DFT results

With DD-PBE0 on HSE06 geometries, we obtain for F on O's site next to Mg on Si's site in α-quartz SiO2 (P3221) (charge 0, spin 1/2, about C1 symmetry) (remark: HSE06, which gave the structure, may spread the hole too far) a total spin-up minus spin-down population of the F atoms of 0.00 electrons, a total spin-up minus spin-down population of the Mg atoms of 0.00 electrons, a total spin-up minus spin-down population of the O atoms of 1.01 electrons and a total spin-up minus spin-down population of the Si atoms of -0.01 electrons.
Calculations on the process CrBr(g) + e⁻ → Cr(g) + Br⁺(g) + 2e⁻ with B2GP-PLYP-D3(BJ)//ωB97X-D3(BJ) (remark: not checked against measurements; includes a large, rough spin-orbit shift) yield a thermochemical onset at 0 K of 15.00 eV.
With transition-state theory on optB88-vdW//r2SCAN+rVV10, we obtain for the reaction C2H5O* + H2O → EtOH + OH* at a full inhibitor layer of ethanol (bound by EtOH → C2H5O* + ½ H2; 4.7 per nm²) on bare (111) face of copper (1.48 nm² cell, gas at 10 Pa) (remark: r2SCAN+rVV10 missed its lab check on layers' densities and losses) a log10 kr (reverse reaction, kr in s⁻¹) at 250 °C of 11.3, a kB T² d ln k_des/dT for the gaseous product at 250 °C of 0.74 eV, a lg(k_des/s⁻¹) for gaseous product desorption, T = 250 °C of 9.9 and a log10 of the reactive sticking coefficient at 250 °C of -3.2.
With r2SCAN+rVV10, we obtain for the band of the up-and-down vibration of H bonded to three W (mixed with the in-plane vibration of H bonded to three W; 2 modes per cell) at the reacting site after the step H2 → H* + H* (H2 dissociates at a bond to H) on bare (110)-oriented W (1.1 nm² cell) (remark: such values missed their lab check in r2SCAN+rVV10; the product may have lower forms) an intensity-weighted band center in the harmonic approximation of 1256 cm-1 and a harmonic freq. (deuterated, H → D) of 888 cm-1.
With r2SCAN+rVV10, we obtain for the etch step (*Si)2(*SiH)GeF + HF(g) + H2O(g) → (*Si)(*SiH)GeF2 + *SiH + H2O(g) (HF breaking the Ge-Si back bond, with H2O as the proton's relay) on Si0.5Ge0.5(100)-(2×1) with its dimer atoms each bearing one H (at a site where one Ge atom starts bonded to F at 1.76, Si at 2.40, Si at 2.41, Si at 2.45 Å, 1.22 nm² cell) (remark: one random arrangement of the alloy) a ZPE correction to the coadsorption energy of the two reactant molecules before reaction of 0.17 eV.
Calculations on one Rh atom on free-standing monolayer 1H-MoTe2 with one Te vacancy in the upper face with RPBE on r2SCAN+rVV10 geometries (remark: not checked against measurements; from below, a trap on the path costs more to leave) yield a ΔE‡ for downward passage through the sheet, relative to the landing site on the upper face of 2.46 eV and an out-of-plane diffusion barrier across the sheet from the bottom side, from the landing site of 0.51 eV.
Calculations on gaseous HfF4(NH2Me) with PBE0-D3(BJ) yield a d(Hf-F), centre to ligand of 1.912 Å, a d(Hf-N), centre to ligand of 2.406 Å, an IAO atomic charge at the Hf centre of 1.91 e and a QTAIM charge on the central Hf of 2.82 e.
With DD-r2SCAN, we obtain for a vacancy of Si next to interstitial H in diamond cubic Si (Fd-3m) (in its lowest form at each charge) a lowest principal value of the elastic dipole tensor for q = +1, EF = E_VBM (positive = expansive) of -6.7 eV, a median eigenvalue of Pij for q = +1 and EF = Ev (positive = lattice expansion) of -6.7 eV and a most positive principal value of the elastic dipole tensor for charge state +1, Fermi level pinned at the VBM (positive for an expansive defect) of 7.7 eV.
Calculations on SiH3(NMe2) adsorbed on bare rutile SnO2(110) (coverage 0.78 per nm², intact) with r2SCAN+rVV10 (remark: at best metastable, as a reacted form is lower in r2SCAN+rVV10) yield a shortest bond from adsorbate N to surface Sn of 2.26 Å, a shortest bond from adsorbate Si to surface O of 1.77 Å, a largest change in Si-N bond length on adsorption of 0.200 Å, a largest change in Si-H bond length on adsorption of 0.041 Å and a largest change in C-N bond length on adsorption of 0.038 Å.
With HSE06, we obtain for Al on La's site next to interstitial O in hexagonal La2O3 (P-3m1) (in its lowest form at each charge) (remark: the pair may not be bound; not checked against measurements) a defect level E(0/-2) − Ev, hydrostatic strain with ΔV/V₀ = -1.5% of 2.048 eV, a defect level E(0/-2) − Ev, hydrostatic strain with ΔV/V₀ = +1.5% of 1.953 eV, an ε(0/-2) − E_VBM at -2% biaxial (001) strain of 2.087 eV, an ε(0/-2) − E_VBM at +2% biaxial (001) strain of 1.828 eV, a CTL (0/-2) from the valence band edge at -1% strain, [100] uniaxial loading, most favourable orientation of 1.989 eV and a CTL (0/-2) from the valence band edge at +1% strain, [100] uniaxial loading, most favourable orientation of 1.998 eV.
Calculations on the aqueous equilibrium [Pb(H2O)6]²⁺ + C4H4O6²⁻ ⇌ [Pb(C4H4O6)(H2O)2] + 4 H2O (ligand, in any protonation state: L-tartrate) with r2SCAN-D4/SMD//B3LYP-D4 with 12 explicit outer waters (remark: the same calculation in ωB97M-V/SMD missed its lab check; the method's mean absolute error on like measurements is 1.9 log units) yield a binding constant expressed as log10 K at 25 °C of 5.6.
With optB88-vdW//rev-vdW-DF2, we obtain for BI3* → BI2* + I* on Mo(110) precovered with 23.2 B/nm² (1.12 nm² cell) (remark: the same calculation in rev-vdW-DF2 missed its lab check on clean surfaces' barriers; an adsorbed state may be short-lived) an energy barrier for the surface reaction from the adsorbed initial state of 0.05 eV.